{"compound": "GdVO4", "space_group": "I41/amd", "system": "Ti substituting for Gd, 1 in 6", "method": "hybrid DFT (HSE06)", "remark": "doubtful", "calculated widest gap near the Fermi level [eV]": 2.245}
{"compound": "CaZrNbVO8", "space_group": "I-4m2", "method": "DFT (PBEsol)", "bulk modulus [GPa]": 144}
{"compound": "CsCuCoS2", "space_group": "I-4m2", "system": "(1 0 0) surface plane, film 7.7 angstroms in thickness", "method": "DFT (PBEsol)", "surface energy [J/m²]": 0.4}
{"compound": "PtGeS", "space_group": "Pca21", "system": "(1 0 0) surface plane, film 11.7 angstroms in thickness", "method": "MVS", "ionization energy [eV]": 5.1}
{"compound": "K2FeGeTe4", "space_group": "I-42m", "system": "neutral potassium vacancy (VK), supercell size: 32 atoms", "method": "DFT (r2SCAN)", "net spin moment of the cell [μB]": 17, "largest spin moment on one atom [μB]": 3.578}
{"compound": "Zr5Zn", "space_group": "P4/mmm", "system": "(1 1 0) surface plane, film 4.5 angstroms in thickness", "method": "DFT (PBEsol)", "work function [eV]": 4.0}
{"compound": "CaMg2CdTe3Se", "space_group": "Immm", "method": "DFT (PBEsol)", "electron effective mass [electron masses]": 0.22}
{"compound": "Ca4MgAg5", "space_group": "P4/mmm", "system": "indium-on-magnesium substitution (InMg), 1 of 4 replaced", "method": "DFT (LDA)", "remark": "doubtful: it includes the strain energy of another functional's geometry", "substitution energy [eV]": 0.1}
{"compound": "Li2PbO3", "space_group": "C2/c", "system": "(0 1 0) surface plane, film 13.9 angstroms in thickness", "method": "DFT (PBEsol)", "electron affinity [eV]": 4.4}
{"compound": "Ag2SnS2Te", "space_group": "Cmc21", "system": "(100) surface, 12.3 Å film", "method": "SevenNet-0 (machine-learned potential)", "surface energy [J/m²]": 0.1}
{"compound": "ordered Ga0.25Al0.75P0.75Sb0.25", "space_group": "P3m1", "system": "neutral gallium vacancy (VGa), supercell size: 32 atoms", "method": "DFT (r2SCAN)", "remark": "doubtful: the moment doesn't fit the electron count, so bands are partly filled on this k-mesh", "net spin moment of the cell [μB]": 1.111, "largest spin moment on one atom [μB]": 0.368}
{"compound": "Ti2Al3", "space_group": "P4/m", "method": "DFT (r2SCAN)", "volume [Å³ per atom]": 16}